r²SCAN+rVV10 gives the reaction O-AlEt2* + H → O-AlEt(CH2CH2)* + H2 (hydrogen abstraction by a radical; following O-H* + AlEt3 → O-AlEt2* + C2H6; the grafted Al is bonded to one O and one OH of the surface) on α-cristobalite SiO2(101) with 4.9 single silanols per nm² (1.63 nm² cell) a highest occupied level of the slab (before the step, relative to vacuum) of -5.91 eV, a lowest unoccupied level of the slab (before the step, relative to vacuum) of -1.64 eV, a change in the cell's outward dipole (at the transition state, from the surface before the step) of -0.15 e Å and a Hirshfeld charge of the reacting C atom (at the transition state) of -0.07 e.
rev-vdW-DF2//r²SCAN+rVV10 gives the reaction Mo(CO)6 → Mo(CO)6* (between the inhibitors) at a full inhibitor layer of ethanol (bound by EtOH → C2H5O* + ½ H2; 6.7 per nm²) on clean (110) facet of W (A = 1.48 nm² per cell) (remark: not checked against measurements; the inhibitors move aside, over an unknown barrier) a reaction energy (from the separated reactants to the adsorbed products) of -1.01 eV.
ωB97M-V//ωB97X-D3(BJ) predicts that the gas-phase dissociation SnH3I⁺ → SnH2I⁺ + H (remark: not checked against measurements) has a dissociation energy at 0 K of 1.54 eV.
r²SCAN ΔSCF gives Ge on Si's site next to Ge on Si's site in diamond cubic Si in Fd-3m (charge 0, atom: Si with 3 Si at 2.35 Å and 1 Ge at 2.39 Å, 2.4 Å from the defect) (remark: such values missed their lab check; one k-point can split like atoms by about 0.3 eV; the frozen core may make Si's shifts 10 to 20% too large) a core-level Si 2p binding-energy shift (relative to the perfect crystal) of 0.01 eV, an initial-state part of the Si 2p shift (relative to the perfect crystal) of 0.04 eV and a final-state (screening) part of the Si 2p shift (relative to the perfect crystal) of -0.03 eV.